DFT results

Calculations on H2* + I* → HI* + H* over Mo(321) at an I precoverage of 6.3 per nm² (supercell area of 1.11 nm²) with harmonic transition-state theory on optB88-vdW//rev-vdW-DF2 (remark: the same calculation in rev-vdW-DF2 missed its lab check on clean surfaces' barriers; an adsorbed state may be short-lived; only an estimate, as no saddle converged) yield a log10 of the forward rate constant in site⁻¹ s⁻¹ at 200 °C and unit coverages of -8.7, a log10 of the forward rate constant in site⁻¹ s⁻¹ at 300 °C and unit coverages of -5.6, a log10 of the forward rate constant in site⁻¹ s⁻¹ at 400 °C and unit coverages of -3.5 and a log10(k_rev/s⁻¹) at 300 °C, per site at unit coverages of 4.2.
With GGA-PBEsol, we obtain for a lone Ni adatom on F/Si(111) with every first-layer Si atom bearing one F (remark: the same calculation in r2SCAN+rVV10 missed its lab check on barriers; it lies within the top layers, so is no ordinary adatom; the saddle lies beneath the surface; an idealized termination) an adatom migration barrier for hopping in the most favourable direction of 0.146 eV.
With HSE06, we obtain for Ba_Hf–Li_i in m-HfO2 (charge 0, spin 1/2, about C1 symmetry, nucleus: Hf with 7 O at 2.00 to 2.35 Å, 2.13 Å from the atom with the most spin) (remark: this charge is never the stable one) a net spin within the atom's Voronoi cell of -0.003 electrons and an integrated d spin density inside the atomic PAW sphere of -0.003 electrons.
Calculations on the 11 O atoms (those within 4 Å of the defect) at an O vacancy (charge 0; the missing O was bonded to 4 Zn; nearest metals Zn at 1.6 Å, Zn at 1.7 Å, Zn at 1.8 Å, Zn at 2.0 Å and Zn at 3.4 Å) in indium zinc oxide (amorphous, 1 In per 5 Zn) with r²SCAN (remark: not checked against measurements; a learned potential made the glass) yield a mean O 1s binding energy shift in the initial-state approximation, relative to the same atoms without the defect of -0.01 eV.
Calculations on Pca2₁ HfO2 with 6.25% Gd on cation sites, compensated by vacancies on 1.56% of O sites ((001) thin film, in-plane biaxial strain +1%, one Hf30Gd2O63 quasirandom supercell, homogeneous ferroelectric switching along the polar/spacer layer-exchange path) with GGA-PBEsol (remark: the same calculation in r2SCAN+rVV10 missed its lab check; real films switch at far lower fields) yield an intrinsic coercive field from the maximum slope of the switching path, forward of 18.0 MV/cm and a backward-switching intrinsic E_c, from the steepest gradient of the energy–polarization path of 18.4 MV/cm.
Calculations on oxygen vacancy in amorphous mixed In–Sc oxide, metal ratio In:Sc = 5:1 (E_F − E_CBM = 0, Δμ = 0 with respect to ½O2) with HISS (remark: a learned potential made the glass; not checked against measurements; at some sites another trap is over 1 eV lower) yield a SD of E_form over sites (charge state 0) of 0.68 eV.
Calculations on a near-interface Ga vacancy, HfO2 on (0001) GaN (0.9 Å into the GaN from interface 1, the Ga face, (0001), of GaN against HfO2, at a site bonded to 3 N + 1 O, Fermi level at the VBM of GaN, against α-Ga) with r²SCAN (remark: one site in one model; not checked against measurements) yield a formation energy (q = -1) of 7.65 eV, a formation energy (q = -2) of 8.79 eV and a formation energy (q = -3) of 10.37 eV.
With ωB97X-D3(BJ), we obtain for the transition state of the gas-phase silylation NiCl2 + SiH2Cl2 → Ni(SiHCl2)Cl + HCl (triplet path) an imag. freq. (abs. value) of 511 cm⁻¹, a d(Ni–Cl) of the additional bond between the reactants of 2.47 angstrom, a Mayer bond order of the extra nickel–chlorine bond connecting the two reactant fragments of 0.36, a d(Ni–H) of the additional bond between the reactants of 1.81 angstrom, a Mayer bond order of the extra nickel–hydrogen bond connecting the two reactant fragments of 0.18 and a Hirshfeld charge of the first reactant fragment of -0.15 e.